Simulation summary

| crystal | symmetry | method | modulus of rigidity [GPa] | Young's modulus E [GPa] |
|---|---|---|---|---|
| HfZn3Ga3 | P4/mmm | DFT-r2SCAN | 32 | 85 |